Simulation summary

[HISS] FeRhPt4 (Amm2), with the lattice vectors of FeRhNi4: density of states within about 0.2 eV of the Fermi energy = 0.276 states/eV per atom, spin polarization near the Fermi level = -34.24 %, largest local spin magnetic moment μ_spin = 3.597 Bohr magnetons
[BLYP] Al3Au2Zn (P4/mmm): density of states within about 0.2 eV of the Fermi energy = 0.267 states/eV per atom
[r2SCAN-L] ordered Sn0.25Ge0.75 (P3m1), uniaxial strain ∥ [11-20]: -3%, transverse dimensions constant: density of states within about 0.2 eV of the Fermi energy = 0.064 states/eV per atom, E_strained − E_unstrained = 10.51 meV atom⁻¹, uniaxial stress σ (positive in tension) = -3.865 GPa
[TM] VIr5 (P4/mmm), with the lattice vectors of VPt5: density of states within about 0.2 eV of the Fermi energy = 0.947 states/eV per atom
[r2SCAN meta-GGA] HfZr3N (Pm-3m): density of states within about 0.2 eV of the Fermi energy = 0.837 states/eV per atom, shear modulus (VRH average) = 77.87 GPa, VRH Young's modulus = 197.6 GPa, elastic stiffness constant C11 = 221.1 GPa, elastic stiffness constant C12 = 102.8 GPa, elastic stiffness constant C44 = 93.59 GPa
[PBEsol+SOC] Ta3Mo (Immm): density of states within about 0.2 eV of the Fermi energy = 0.949 states/eV per atom
[PBEsol+SOC] Fe2NiGa (F-43m): density of states within about 0.2 eV of the Fermi energy = 0.546 states/eV per atom, largest local spin magnetic moment μ_spin = 2.602 Bohr magnetons, max. abs. orbital moment on a single atom = 0.054 Bohr magnetons
[PBEsol+SOC] HfPd5 (Cmmm): density of states within about 0.2 eV of the Fermi energy = 0.459 states/eV per atom
[MS2] IrSi (P4/nmm): density of states within about 0.2 eV of the Fermi energy = 0.657 states/eV per atom
[HSE06 hybrid DFT] YHfPt4Ge2 (P-6m2): density of states within about 0.2 eV of the Fermi energy = 0.135 states/eV per atom
[r2SCAN+D3(BJ)-ATM] Cu5Ge (Cmmm): density of states within about 0.2 eV of the Fermi energy = 0.295 states/eV per atom
[HSE03] SrMgCd2Zn2 (P-3m1): density of states within about 0.2 eV of the Fermi energy = 0.408 states/eV per atom
[HSE06 hybrid DFT] Ag (R-3m): density of states within about 0.2 eV of the Fermi energy = 0.242 states/eV per atom
[r2SCAN+rVV10] Pd2AuIn3 (P-3m1): density of states within about 0.2 eV of the Fermi energy = 0.262 states/eV per atom
[BLYP] TiTaCu2 (P2/m): density of states within about 0.2 eV of the Fermi energy = 0.830 states/eV per atom, Fermi-surface average of vF = 3.765 10⁵ m/s
[WC] RuNiGaAl (Pmmm): density of states within about 0.2 eV of the Fermi energy = 0.313 states/eV per atom, Fermi-surface average of vF = 5.153 10⁵ m/s